Calculated properties

Ga3As2Bi(1 0 0) (I-4m2), 6.3 Å film; PBEsol+D3(BJ); work function Φ 4.41 eV
Zr2CN (P4/mmm), Hf_Zr center (next to 5 C and 1 N), 16.7% Hf; DFT-LDA; density of states within about 0.4 eV of the Fermi energy 0.246 states/eV per atom
Mg5Ge(10-10) (R32), 4.7 Å film; GGA-PBE; work function Φ 3.68 eV
BiSbSTe2, As substituting for Te (next to 3 Sb) in a sheet, 25% As; GGA-PBEsol; calculated largest energy gap near the Fermi level 0.677 eV; calculated energy of the lowest unoccupied state relative to the highest occupied state 0.000 eV
TaNb2CN2 (Imm2); PET-OMat-S (machine-learned potential); incompressibility 291 GPa
ordered Sn0.25Si0.75 (C2/m); GFN1-xTB (tight binding); incompressibility 84 GPa
Pb2SSe (R3m), (11-20) surface, 8.4 Å film; PET-MAD-S 1.6 (machine-learned potential); surface formation energy 0.27 J/m^2
MoN(10-10) (P6_3/mmc), 7.4 Å film; r2SCAN+rVV10; work function Φ 4.84 eV [measured: MoN (phase not stated): work function = 5.33 eV (capacitor top electrode material)]
ordered Hf0.5Ti0.5Si2 (F222); GGA-PBEsol; V/N 14.8 Å³ per atom
4H-Ag (P63/mmc), (0001) surface, 7.0 Å film; PET-OMAD-S (machine-learned potential); surface formation energy 0.99 J/m^2 [measured: Ag (Fm-3m): mean surface energy = 1.14 J/m² (crystal-vapor)]
ZrSiC2 (P3m1), (11-20) surface, 6.6 Å film; HSE (remark: doubtful: the cells may differ in a second way, such as a distortion that only some of them made, so their differences needn't come from the stated change); IP 3.95 eV
CdAlGaSe4 (C2); GGA-PBEsol; V/N 25.3 Å³ per atom
ordered Al4.5In1.5S7 (Pm); optB88-vdW (remark: doubtful: it includes the strain energy of another functional's geometry); formation energy per atom -1.02 eV/atom
Fe2Pt8CoNi5 (I-42m); EAM (force field); V/N 12.8 Å³ per atom
YSc5N6(1 0 0) (C2/m), 9.6 Å film; r²SCAN (remark: doubtful: it includes the strain energy of another functional's geometry); surface formation energy 3.06 J/m^2
rutile SnO2 (P4_2/mnm), neutral Li_i center, 24-atom cell, Sn-rich; MACE-MPA-0 (machine-learned potential); E_f -1.12 eV